compound, system, theory, remark, result
a Ge dangling bond (backed by three Si) with N in place of the Ge near the interface of SiO2 on relaxed Si0.75Ge0.25(001), 0.6 Å into the Si0.75Ge0.25 from interface 2, hybrid DFT (HSE06), one site in one model; one charge is only metastable; this method missed its lab check, "trap energy ET − EV for the 0/-1 transition, with respect to the Si₀.₇₅Ge₀.₂₅ valence band 1.60 eV; trap energy ET − EV for the 0/-2 transition, with respect to the Si₀.₇₅Ge₀.₂₅ valence band 1.42 eV; trap energy ET − EV for the -1/-2 transition, with respect to the Si₀.₇₅Ge₀.₂₅ valence band 1.24 eV"
B on Si's site with added H near the interface of pseudomorphic Si0.75Ge0.25 on Si(001), "depth in Si = 7.5 Å, relative to interface 1", HISS, one site in one model; a metastable level in HSE06; the passivant doesn't stay bonded at the defect; the same calculation in HSE06 missed its lab check, "trap energy ET − EV for the -1/-2 transition, with respect to the Si₀.₇₅Ge₀.₂₅ valence band 0.69 eV"
V_Ge near the interface of HfO₂/SiO₂ on Si₀.₇₅Ge₀.₂₅(001) strained to Si, "4.5 Å deep in Si₀.₇₅Ge₀.₂₅, measured from interface 4 (lower (001) face of Si₀.₇₅Ge₀.₂₅ against SiO₂), 1 Ge + 3 Si neighbours", hybrid DFT (HSE06), one site in one model; one charge is only metastable; a nearby site is lower; a lower state of another sort isn't counted; not converged with the cell's size; this method missed its lab check, "trap energy ET − EV for the +2/+1 transition, with respect to the Si₀.₇₅Ge₀.₂₅ valence band -0.32 eV; trap depth below the Si₀.₇₅Ge₀.₂₅ conduction band edge, +2/+1 transition 1.23 eV; (+2/+1) charge transition level above the VBM of amorphous HfO₂ 3.17 eV; CTL (+2/+1) depth below the a-HfO₂ CBM 2.39 eV; (+2/+1) charge transition level above the VBM of amorphous SiO₂ 3.74 eV; CTL (+2/+1) depth below the a-SiO₂ CBM 3.74 eV"